Calculated properties

formula  space group  system  functional  remark  result
InP (indium phosphide)  -  interstitial antimony atom (Sb_i), in the lowest-lying minimum on its diffusion path  DFT (PBEsol)  a rival form or path lies close; the same calculation in r2SCAN missed its lab check  diagonal component of the isotropic elastic dipole tensor, P11 = P22 = P33 (charge state +3, EF at VBM, positive for lattice expansion) 17.0 eV
CaF2 (calcium fluoride)  Fm-3m, no. 225  interstitial zinc atom (Zn_i), in the lowest-lying minimum on its diffusion path  r2SCAN meta-GGA  a rival form or path lies close; not checked against measurements  diagonal component of the isotropic elastic dipole tensor, P11 = P22 = P33 (charge state +2, EF at VBM, positive for lattice expansion) 8.9 eV
cubic diamond (carbon)  -  substitutional iron impurity (FeC), global-minimum configuration found for each charge state  HSE06 hybrid DFT  -  principal value of the isotropic elastic dipole tensor, P, for q = 0 (positive = expansive) 22.8 eV
GaSb (gallium antimonide)  -  beryllium–tellurium complex (BeGa–TeSb), global-minimum configuration found for each charge state  r2SCAN meta-GGA  not checked against measurements  principal value of the isotropic elastic dipole tensor, P, for q = 0 (positive = expansive) -3.8 eV
Ge (germanium)  -  substitutional rhenium impurity (ReGe), global-minimum configuration found for each charge state  DD-r2SCAN  -  diagonal component of the isotropic elastic dipole tensor, P11 = P22 = P33 (charge state -1, EF at VBM, positive for lattice expansion) -0.1 eV
ZnSe (zinc selenide)  -  phosphorus dopant on a selenium site (PSe), global-minimum configuration found for each charge state  HSEsol  not checked against measurements  diagonal component of the isotropic elastic dipole tensor, P11 = P22 = P33 (charge state -1, EF at VBM, positive for lattice expansion) -2.1 eV
GaAs (gallium arsenide)  -  rhodium dopant on a gallium site (RhGa), global-minimum configuration found for each charge state  r2SCAN meta-GGA  -  diagonal component of the isotropic elastic dipole tensor, P11 = P22 = P33 (charge state -1, EF at VBM, positive for lattice expansion) -0.3 eV
CdTe (cadmium telluride)  -  titanium dopant on a cadmium site (TiCd), global-minimum configuration found for each charge state  DD-r2SCAN  not checked against measurements  principal value of the isotropic elastic dipole tensor, P, for q = 0 (positive = expansive) -0.2 eV